Simulation summary

Calculations on gaseous Rh(CH3O)3 with PW6B95-D3(BJ)//ωB97X-D3(BJ) yield a relative energy of the triplet state (singlet taken as zero) of 28.9 kJ/mol.